amorphous InZnO_x (In/Zn = 5/1), In atom (bonded to 5 O; 3.08 Å from the defect) at interstitial H (charge -1; as H on metal; nearest metals In at 1.9 Å, In at 1.9 Å, Zn at 2.8 Å, Zn at 2.9 Å and In at 3.1 Å) | r²SCAN (remark: not checked against measurements; a learned potential made the glass; usually not the lowest form at this charge; includes a lasting rearrangement of the glass; without the cell's charged background, about 0.2 eV higher per unit of positive charge; with the core hole its sign may differ) | initial-state In 1s binding energy relative to the average for indium in the defect-free film: -0.14 eV | initial-state indium 1s core-electron binding energy minus that of the same atom without the defect: -0.03 eV
amorphous GaZnO_x (Ga/Zn = 5/1), Zn atom (bonded to 4 O; 2.60 Å from the defect) at an O vacancy holding two H (charge +2; as one H on metal and a hydroxyl; the missing O was bonded to 3 Ga; nearest metals Ga at 1.8 Å, Ga at 1.9 Å, Ga at 2.2 Å, Ga at 3.4 Å and Ga at 3.7 Å) | LAK on r²SCAN geometries (remark: such values missed their lab check; a learned potential made the glass) | nuclear quadrupole coupling constant C_Q of ⁶⁷Zn: -25.5 MHz
the reaction Ru(C6H6)(chd)* + O* → Ru(C6H6)* + cyclo[CH(O)CH2CH2CHCHCH]* on Ru(0001), chd: 1,3-cyclohexadiene | optB88-vdW//rev-vdW-DF2 (remark: this method puts whole depositions too far uphill) | reaction energy with each species adsorbed separately: -1.50 eV
methylated amorphous SiO2 (a model of SiOCH), with 2.8 Si-CH3 and 1.4 OH per nm², inhibitor layer of methanesulfonic acid (bound by MeSO3H + OH* → CH3SO3* + H2O), 1.45 nm² cell | rev-vdW-DF2//r²SCAN+rVV10 (remark: r2SCAN+rVV10 missed its lab check on layers' densities and losses; another form might fill its gaps; one patch of a glass that a learned potential made; the slab may have a lower form) | θ<sub>sat</sub>, until sites run out or further molecules gain over 0.5 eV less than the first: 0.7 molecules per nm²